{"formula": "amorphous InGaZnO4 of low density (5.24 g/cm³)", "case": "O atom (bonded to 2 In and 1 Zn; 3.59 Å from the defect) at interstitial H (charge -1; as a hydroxyl; nearest metals In at 2.4 Å, In at 2.5 Å, Zn at 2.6 Å, Zn at 2.8 Å and Ga at 3.1 Å)", "xc": "DFT-r2SCAN", "remark": "such values missed their lab check; a learned potential made the glass; metals trap two of the electrons, and in HSE06 such forms are almost never as stable as charge +1; includes a lasting rearrangement of the glass", "oxygen-17 quadrupolar coupling C_Q [MHz]": 5.95, "electric-field-gradient (EFG) asymmetry η": 0.07}